{"formula": "Sc7Ni3P3S5", "sg": "Pmm2", "xc": "r²SCAN", "volume [Å³ per atom]": 17.4}
{"formula": "cubic Sb1 Sn1 V6", "sg": "Pm-3, #200", "xc": "PBEsol+DMFT at 600 K with a fixed double counting, paramagnetic", "paramagnet's gap by DMFT [eV]": 0.0, "mass enhancement by DMFT": 1.30, "electronic heat capacity coefficient γ by DMFT, per formula unit [mJ/(mol K²)]": 24.2, "largest instantaneous local moment along one axis by DMFT [μB]": 1.92, "paramagnet's largest lasting local moment along one axis by DMFT [μB]": 0.20}